According to DFT-HSE06, a neutral Hf vacancy (site 3 of 3) in Hf5TiN6 (space group P2/m) (24-atom cell, from the pure elements) (remark: doubtful: it includes the strain energy of another functional's geometry) has a formation energy of 2.38 eV.
According to DFT-r2SCAN, a neutral V_Te center (site 2 of 4) in monoclinic TiMo₃Te₈ (space group Cm) (24-atom cell, from the pure elements) (remark: doubtful: it includes the strain energy of another functional's geometry) has a formation energy of 2.95 eV.
According to BEEF-vdW, a neutral Ga interstitial in Ga3AlNP3 (space group P3m1) (32-atom cell, from the pure elements) (remark: doubtful: it includes the strain energy of another functional's geometry) has a formation energy of 2.44 eV.
According to rVV10, a neutral V_S center (site 1 of 3) in trigonal Zr₂TiS₆ (space group P3̄m1) (36-atom cell, from the pure elements) has a formation energy of 2.27 eV.
According to PET-OMat-S (machine-learned potential), a neutral V_C center in trigonal Y₄CNS₂ (space group P3̄m1) (32-atom cell, from the pure elements) has a formation energy of 1.62 eV.
At the DFT (LDA) level, a neutral Cuᵢ center in tetragonal Si₁₁C (space group P4̄m2) (48-atom cell, Si-rich) (remark: doubtful: it includes the strain energy of another functional's geometry) shows a formation energy of 1.43 eV.
According to OFR2, a neutral Pd_Ga center (4-fold site) in orthorhombic SrPdAuGa₂ (space group Cmme) (30-atom cell, from the pure elements) (remark: doubtful: it includes the strain energy of another functional's geometry) has a formation energy of 0.17 eV.
According to MACE-MPA-0 (machine-learned potential), a neutral Geᵢ center in tetragonal CaRh₂Ge₂ (space group I4/mmm) (25-atom cell, from the pure elements) has a formation energy of 2.93 eV.
At the DFT-r2SCAN level, a neutral Cr_In center (6-fold site) in orthorhombic CrIn₂Se₄ (space group Imma) (28-atom cell, from the pure elements) shows a formation energy of -0.45 eV.
At the DFT-HSE06 level, a neutral Ptᵢ center in rhombohedral Pt₃In₄ (space group R3̄m) (28-atom cell, In-rich) (remark: doubtful: it includes the strain energy of another functional's geometry) shows a formation energy of 0.99 eV.
At the PET-OMAD-S (machine-learned potential) level, a neutral Sc-on-Ge antisite in Sc4InGeC2 (space group P-6m2) (32-atom cell, from the pure elements) shows a formation energy of 1.56 eV.
At the PET-OMat-S (machine-learned potential) level, a neutral Al_Ir center in hexagonal LaIr₂Al₃ (space group P6/mmm) (36-atom cell, from the pure elements) shows a formation energy of 1.11 eV.
According to r²SCAN+SOC, a neutral V_Mg center in tetragonal SrMg₄Ge₃ (space group P4/mmm) (32-atom cell, from the pure elements) (remark: doubtful: it includes the strain energy of another functional's geometry) has a formation energy of 1.18 eV.
According to SevenNet-l3i5 (machine-learned potential), a neutral P_Al center (site 2 of 3) in trigonal In₃Al₃PSb₅ (space group P3m1) (36-atom cell, from the pure elements) has a formation energy of 1.08 eV.
At the DFT-r2SCAN level, a neutral Ne interstitial in Hf3Ta2Ge3 (space group P63/mcm) (32-atom cell, from the pure elements) shows a formation energy of 4.15 eV.
According to r²SCAN+D4+SOC, a neutral Ga vacancy (site 1 of 4) in Ga7Al3 (space group P-1) (30-atom cell, Ga-rich) (remark: doubtful: it includes the strain energy of another functional's geometry) has a formation energy of -0.01 eV.